PBEsol run on tetragonal Ag₂MgGeSe₄ [I4̄] (remark: without LO-TO splitting) finished: maximum zone-center phonon frequency (no LO-TO splitting) = 274 cm^-1
rVV10 run on Pb2CdO2I2 [C2/m] (remark: without LO-TO splitting) finished: maximum zone-center phonon frequency (no LO-TO splitting) = 414 cm^-1
PET-OMAD-S (machine-learned potential) run on rhombohedral GaPdRu₂Sc₄ [R3̄m] (remark: without LO-TO splitting) finished: maximum zone-center phonon frequency (no LO-TO splitting) = 260 cm^-1
PBEsol run on rhombohedral PtBa₂Si [R3m] (remark: without LO-TO splitting) finished: maximum zone-center phonon frequency (no LO-TO splitting) = 277 cm^-1
PBEsol run on monoclinic AgAu₅Pd₆ [P2/m] (remark: without LO-TO splitting) finished: maximum zone-center phonon frequency (no LO-TO splitting) = 199 cm^-1
PBEsol run on tetragonal CrWTa₄ [P4/mmm] (remark: without LO-TO splitting) finished: maximum zone-center phonon frequency (no LO-TO splitting) = 239 cm^-1
PBEsol run on monoclinic BaCF [C2/m] (remark: without LO-TO splitting) finished: maximum zone-center phonon frequency (no LO-TO splitting) = 1867 cm^-1
MACE-MPA-0 (machine-learned potential) run on monoclinic ordered NaCl₀.₈Br₀.₂ [C2/m] (remark: without LO-TO splitting) finished: maximum zone-center phonon frequency (no LO-TO splitting) = 195 cm^-1